We ran DFT-r2SCAN on the (102) surface plane of GdBi$_{2}$O$_{4}$I (P4/mmm) (outermost layer O, subsurface O and GdBi$_{2}$I) and found that its specific surface energy is 0.53 J/m^2.
We ran DFT-r2SCAN on the (110) surface plane of CaPd$_{4}$Ag (F$\bar{4}$3m) (outermost layer half a layer of Pd, subsurface CaPd$_{2}$Ag) and found that its specific surface energy is 1.34 J/m^2.
We ran DFT-r2SCAN on the (103) surface of La3Nb2N6 (I4/mmm) (ending in La over 2 N) and found that its specific surface energy is 1.35 J/m^2.
We ran DFT-r2SCAN on the (100) surface plane of Nb$_{5}$Ga$_{3}$ (I4/mcm) (outermost layer Nb, subsurface Ga) and found that its specific surface energy is 2.49 J/m^2.